Crystal  Symmetry  System  Method  Result
Na2TeF6  P312  -  WC  K0 28 GPa
TiIrAl2  -  (100) film, about 8 Å thick, with Ge for the outermost Al  r²SCAN  DOS within ~0.2 eV of EF 0.600 states/eV per atom